With MACE-MPA-0 (machine-learned potential), we obtain for Y₅Zn (No. 123) a volume of 29.3 Å³/atom.
Calculations on FeNi₅ (No. 123) with DFT (PBEsol) yield a volume of 10.5 Å³/atom.
With HSE06 hybrid DFT, we obtain for Cs₂K₂NiO₄ (No. 8) a volume of 21.8 Å³/atom.
With r2SCAN+rVV10, we obtain for LaPbO (No. 129) a volume of 23.9 Å³/atom.
Calculations on ordered CdSn₀.₅Si₀.₅As₂ (No. 82) with HSE06 hybrid DFT yield a volume of 26.1 Å³/atom.
Calculations on Ta₃AsP₂ (No. 187) with MACE-MPA-0 (machine-learned potential) yield a volume of 16.0 Å³/atom.
Calculations on ordered Mg₀.₇₅Hg₀.₂₅Te₀.₇₅Se₀.₂₅ (No. 160) with r2SCAN meta-GGA yield a volume of 32.2 Å³/atom.
Calculations on NaLiPb₂S₃ (No. 8) with DFT-LDA yield a volume of 24.5 Å³/atom.
Calculations on TiTaSb (No. 139) with DFT (PBEsol) yield a volume of 19.0 Å³/atom.
Calculations on ordered UNI₀.₂₅Cl₀.₇₅ (No. 107) with DFT (PBEsol) yield a volume of 20.1 Å³/atom.
Calculations on Cs5HBr4 (I4/mmm) with HSE06 hybrid DFT yield a volume of 47.5 Å³/atom.
Calculations on ordered Mg₀.₇₅Cd₀.₂₅Se (No. 215) with r2SCAN meta-GGA yield a volume of 26.9 Å³/atom.
Calculations on RuCu₈ (No. 12) with HSE06 hybrid DFT (remark: doubtful: a missing or small moment may come from starting with too little spin, or none) yield a volume of 12.2 Å³/atom.
Calculations on La₂Ni₂Ga (No. 65) with PET-OMat-S (machine-learned potential) yield a volume of 21.7 Å³/atom.
Calculations on BeAg₂SnTe₄ (No. 82) with HSE06 hybrid DFT yield a volume of 30.3 Å³/atom.
Calculations on MgPt2Ga (P63/mmc) with r2SCAN meta-GGA yield a volume of 16.6 Å³/atom.
Calculations on O1-NiO2 (P-3m1) with vdW-DF-C09 yield a volume of 9.3 Å³/atom.
Calculations on TiW4 (I4/m) with r2SCAN meta-GGA yield a volume of 15.8 Å³/atom.
Calculations on Ir16NiPt (C2/m) with MACE-MPA-0 (machine-learned potential) yield a volume of 14.3 Å³/atom.
Calculations on CaCu₂Al (No. 194) with PET-OMAD-S (machine-learned potential) yield a volume of 18.7 Å³/atom.
Calculations on ordered Mg₀.₅Cd₀.₅Pt₂Ga (No. 65) with OFR2 yield a volume of 15.3 Å³/atom.
With BLYP, we obtain for ordered Sr₀.₅Ca₀.₅Y₂O₄ (No. 216) a volume of 17.0 Å³/atom.
Calculations on Zr₂Ni₃Sn₂ (No. 160) with r2SCAN meta-GGA yield a volume of 17.0 Å³/atom.
With SevenNet-0 (machine-learned potential), we obtain for YHfTiRh₃ (No. 139) a volume of 17.8 Å³/atom.